DFT results

the reaction Ir(cod)(Cp)* + O* → Ir(Cp)* + cyclo[CH(O)CH2CH2CHCHCH2CH2CH]* on Ir(111) (cod: 1,5-cyclooctadiene) was studied in RPBE//rev-vdW-DF2 (remark: the path may rise further; only an estimate, as no saddle converged; the top lies below the separated reactants or products), where its E$_{TS}$ − E$_{IS}$, with the reactants adsorbed separately as the initial state equals -0.04 eV.
Within RPBE//rev-vdW-DF2, the CHCC* + O* → CCC* + OH* step on the (111) surface of Mo is found to have an E$_{TS}$ − E$_{IS}$, with the reactants adsorbed separately as the initial state of 1.34 eV.
Within RPBE//rev-vdW-DF2, the reaction cyclo[C(C(C)(CH2))CCHC(CH2)CHCH]* + O* → cyclo[C(C(C)(CH2))CCC(CH2)CHCH]* + OH* on Ru(10-15) (remark: a lower minimum lies just before the saddle) is found to have an E$_{TS}$ − E$_{IS}$, with the reactants adsorbed separately as the initial state of 1.61 eV.
Within r²SCAN+rVV10//rev-vdW-DF2, the CH$_2$C(C)O* + O* → CHC(C)O* + OH* step on the (211) surface of Rh (remark: the same calculation in rev-vdW-DF2 missed its lab check; the slab's lower magnetic state isn't used) is found to have an E$_{TS}$ − E$_{IS}$, with the reactants adsorbed separately as the initial state of 1.76 eV.
Ti(CH$_3$)$_2$(a) + H(a) → Ti(CH$_3$)(a) + CH$_4$(a) on C54 TiSi$_2$(111) (Si-terminated) was studied in RPBE//rev-vdW-DF2 (remark: a lower path, on which other bonds change too, may exist), where its E$_{TS}$ − E$_{IS}$, with the reactants adsorbed separately as the initial state equals 0.74 eV.